DFT results

## wurtzite GaN (P63mc), Hg on Ga's site, charge +1, spin 1, about Cs symmetry, nucleus: Ga with 4 N at 1.93 to 1.94 Å, 1.94 Å from the atom with the most spin, mean of 2 alike
PBEsol on HSE06 geometries results
remark: the isotropic part lacks core polarization
isotropic ⁶⁹Ga hyperfine coupling a: -27.1 MHz
axial ⁶⁹Ga hyperfine coupling b (A∥ = a + 2b): 0.83 MHz